Calculated properties

| Crystal | Symmetry | Functional | Volume [A^3/atom] |
|---|---|---|---|
| rhombohedral AtBr$_{2}$Tl | R$\bar{3}$m | r²SCAN+rVV10 | 45.1 |